With HSE06 ΔSCF on r2SCAN+rVV10 geometries, we obtain for a surface Si atom (bonded to H and 3 N; 0.2 Å below the adsorbate-free surface's top heavy atom) beside reacted AsH3 (split into AsH (on N and Si), H (on Si) and H (on N)) on β-Si<sub>3</sub>N<sub>4</sub> (0001) surface without adsorbates (adsorbed at an areal density of 0.67/nm²) (remark: its lab check passed, but had no case like this; the surface is metastable, as it has a lower form; other products may be lower) a Si 2p3/2 core-level binding energy (CLBE, from the surface's pre-adsorption vacuum level, aligned to one measured peak) of 107.02 eV and a binding energy offset of the silicon 2p3/2 photoemission peak from the substrate's own peak of 0.21 eV.
Calculations on a Si atom (in Cl4Si2; bonded to 3 Cl and Si) of the adsorbed product of the step O-H* + O-Si(SiCl3)Cl2* → (O)2Si(SiCl3)Cl* + HCl (earlier: Si2Cl6 binds at O-H and loses Cl as HCl; SiCl3 = trichlorosilyl) on Si(100)-(2×1), with one OH and one H on each dimer, and every OH on the same side of the row (coverage 0.85 per nm²) with PBEsol ΔSCF on r2SCAN+rVV10 geometries (remark: its lab check passed, but had no case like this; the surface is metastable, as it has a lower form; the product may have lower forms) yield a Si 2p3/2 core-level binding energy (CLBE, from the surface's pre-adsorption vacuum level, aligned to one measured peak) of 107.26 eV and a binding energy offset of the silicon 2p3/2 photoemission peak from the substrate's own peak of 3.55 eV.